DFT results

Cu (space group #225), decohesion at a (111) layer of sulfur atoms substituting for copper, 9.04 S per nm² or 1 per 2 primitive cells of the plane, neutral cell, cut between atomic planes 2.06 Å apart | PBEsol on rescaled r2SCAN geometries (remark: not checked against measurements) | change in rigid work of separation per S atom relative to the pure crystal -1.19 eV | σ_max of the rigid traction–separation curve (estimated at the r²SCAN peak position) 12.0 GPa | relative change in peak traction compared with the pure crystal, estimated at the r2SCAN peak opening -49.0 %